Computed values

r2SCAN meta-GGA run on BeMg3Te3S (Cm) finished: theoretical density = 3.717 g/cm³, average nearest-neighbor distance ⟨d_NN⟩ = 2.404 Å, lattice constant a = 8.540 Å, unit cell dimension b = 8.671 Å, lattice constant c = 7.275 Å, ∠(a, c) of the conventional cell = 124.5 °
r2SCAN meta-GGA run on CaCuSiGe2 (I4mm) finished: theoretical density = 5.046 g/cm³, average nearest-neighbor distance ⟨d_NN⟩ = 2.552 Å, lattice constant a = 4.309 Å, lattice constant c = 9.819 Å, mean distance d_avg of the 5 nearest atoms from the Cu site = 2.438 Å
r2SCAN meta-GGA run on PdAuNi2Sn8 (I4/mmm) finished: theoretical density = 8.623 g/cm³, average nearest-neighbor distance ⟨d_NN⟩ = 2.746 Å, lattice constant a = 6.362 Å, lattice constant c = 13.04 Å, mean interatomic distance between palladium and its 8 nearest neighbouring atoms = 2.803 Å, mean interatomic distance between gold and its 8 nearest neighbouring atoms = 2.852 Å
DFT (PBEsol) run on TiAu2Zn (P4/mmm) finished: theoretical density = 13.29 g/cm³, average nearest-neighbor distance ⟨d_NN⟩ = 2.741 Å, lattice constant a = 2.987 Å, lattice constant c = 7.105 Å, mean distance d_avg of the 14 nearest atoms from the Ti site = 2.960 Å